We ran DFT (r2SCAN) on Y2CoIr3P4 in P-4m2 and found that its formation enthalpy is -1.05 eV per atom. When Pt6CuGa in P4/mmm is calculated with DFT (r2SCAN), the formation enthalpy is -0.27 eV per atom. We ran DFT (r2SCAN) on K3YPu2O9 in P-3m1 and found that its formation enthalpy is -2.73 eV per atom. When BaCd2F7 in I4/mmm is calculated with DFT (r2SCAN), the formation enthalpy is -2.71 eV per atom. We ran r2SCAN+U on Ba2MnSnO6 in Fm-3m and found that its formation enthalpy is -2.47 eV per atom. We ran DFT (r2SCAN) on type-II clathrate Si in Fd-3m and found that its formation enthalpy is 0.08 eV per atom. When K2HgNpO6 in C2/m is calculated with DFT (r2SCAN), the formation enthalpy is -1.87 eV per atom. When BiNi2Te3 in R-3m is calculated with r2SCAN+rVV10, the formation enthalpy is -0.17 eV per atom. When TlPbO2Br in P2_1/m is calculated with r2SCAN+rVV10, the formation enthalpy is -0.98 eV per atom. We ran DFT (r2SCAN) on Na2SrZrF8 in I-4 and found that its formation enthalpy is -3.78 eV per atom. When Ag3BiSe3 in R3c is calculated with r2SCAN+rVV10, the formation enthalpy is -0.20 eV per atom. When Sc4HfCu5 in P4/mmm is calculated with DFT (r2SCAN), the formation enthalpy is -0.23 eV per atom. When Li2CaPuS4 in I-4m2 is calculated with DFT (r2SCAN), the formation enthalpy is -1.84 eV per atom. When Sr3TeO6 in R-3 is calculated with DFT (r2SCAN), the formation enthalpy is -2.54 eV per atom. When TbOs2 in P63/mmc is calculated with DFT (r2SCAN), the formation enthalpy is -0.34 eV per atom. We ran DFT (r2SCAN) on NpNiSi3 in I4mm and found that its formation enthalpy is -0.60 eV per atom. We ran DFT (r2SCAN) on Ti3MnPd12 in P4/mmm and found that its formation enthalpy is -0.60 eV per atom. We ran DFT (r2SCAN) on ScRhPd2 in P4/mmm and found that its formation enthalpy is -0.73 eV per atom. We ran DFT (r2SCAN) on Gd3CuSnS7 in P63 and found that its formation enthalpy is -1.65 eV per atom. We ran DFT (r2SCAN) on SrFeAl9 in P6_3/mmc and found that its formation enthalpy is -0.19 eV per atom. When TiCoPt6 in P4/mmm is calculated with DFT (r2SCAN), the formation enthalpy is -0.55 eV per atom. When Bi2NiPdO6 in P2_1/c is calculated with r2SCAN+U, the formation enthalpy is -1.11 eV per atom. When BaPuTi2O6 in P4/mmm is calculated with r2SCAN+U, the formation enthalpy is -3.38 eV per atom. We ran r2SCAN+rVV10 on Ba2SrTe2 in P4/mbm and found that its formation enthalpy is -1.65 eV per atom. When K3TaBr8 in P6_3mc is calculated with r2SCAN+rVV10, the formation enthalpy is -1.48 eV per atom. We ran DFT (r2SCAN) on Sr5Zn4In in P4/mmm and found that its formation enthalpy is -0.24 eV per atom. When CaMg2N2 in P-3m1 is calculated with DFT (r2SCAN), the formation enthalpy is -0.98 eV per atom. When Li3Ni2OsO6 in C2/m is calculated with r2SCAN+U, the formation enthalpy is -1.66 eV per atom. When YNiF6 in P-1 is calculated with r2SCAN+U, the formation enthalpy is -3.10 eV per atom. When NiGaCr4Se8 in F-43m is calculated with DFT (r2SCAN), the formation enthalpy is -0.76 eV per atom. We ran DFT (r2SCAN) on Zr5GaGe3 in P63/mcm and found that its formation enthalpy is -0.83 eV per atom. When Na2PuAlH8 in P2/m is calculated with DFT (r2SCAN), the formation enthalpy is -0.30 eV per atom.